hexagonal TaN (P$\bar{6}$2m, #189), Fe solute, chemical-potential range limited by precipitation of the pure elements or by vacancies forming spontaneously, without other compounds as competing phases
functional: optB86b-vdW on r2SCAN geometries
remark: the same calculation in r2SCAN missed its lab check; may not be converged with the cell's size; this route is in doubt
Ta-rich equilibrium activation enthalpy of diffusion via V_Ta, with its most stable site as the zero of energy: 6.58 eV
N-rich equilibrium activation enthalpy of diffusion via V_Ta, with its most stable site as the zero of energy: 3.90 eV

trigonal Ta$_2$C (P$\bar{3}$m1, #164), Li solute, chemical-potential range limited by precipitation of the pure elements or by vacancies forming spontaneously, without other compounds as competing phases
functional: PBEsol on r2SCAN geometries
remark: the same calculation in r2SCAN missed its lab check
Ta-rich equilibrium activation enthalpy of diffusion via V_Ta, with its most stable site as the zero of energy: 8.27 eV
C-rich equilibrium activation enthalpy of diffusion via V_Ta, with its most stable site as the zero of energy: 7.27 eV